With r2SCAN, static, by perturbation theory, we obtain for 15R-ZnS [R3m] a static powder SHG coefficient of 5.98 pm/V and a static second-harmonic d coefficient for like polarizations in the most favorable direction of 11.46 pm/V. Calculations on BeO4PbSi [#9] with r2SCAN, static, by perturbation theory yield a static powder SHG coefficient of 1.93 pm/V and a maximum static SHG coefficient for parallel polarizations of 4.13 pm/V.